First-principles data

Y2Si2O7(110) with an Au(111) overlayer
functional: r2SCAN+rVV10
interlayer distance at the interface: 2.42 angstrom

W4Ti [C2/m], (001) facet
functional: r2SCAN
electron work function: 3.9 eV

AlGaN2(100) [wurtzite (11-20)] deposited on MgSc2S4(100)
functional: r2SCAN+rVV10
work of separation W_sep: 1.02 J/m²
shortest nearest-neighbor distance across the interface: 2.03 angstrom
interface dipole potential step ΔV: -0.583 eV

PbS(110)/K2Se3(100) heterointerface, fit 2
functional: r2SCAN+rVV10 with HSE06 band edges
band offset VBM(PbS) − VBM(K2Se3): 1.20 eV
band offset CBM(PbS) − CBM(K2Se3): 0.163 eV